- Ca₃WN₃ (0001) in P6₃/m, no. 176, 7.5 Å thin film: HSE06 (remark: doubtful: it includes the strain energy of another functional's geometry) surface formation energy 0.54 J/m^2
- SrPtZn (101̄0) in P6̄2m, no. 189, 18.8 Å thin film: LDA (remark: doubtful: it includes the strain energy of another functional's geometry) surface formation energy 0.98 J/m^2
- ScAlGe (100) in Cmcm, no. 63, 9.8 Å thin film: HSE06 (remark: doubtful: it includes the strain energy of another functional's geometry) surface formation energy 1.32 J/m^2
- Zn₄Al₃ (0001) in P6₃/m, no. 176, 11.5 Å thin film: SevenNet-l3i5 (machine-learned potential) surface formation energy 0.48 J/m^2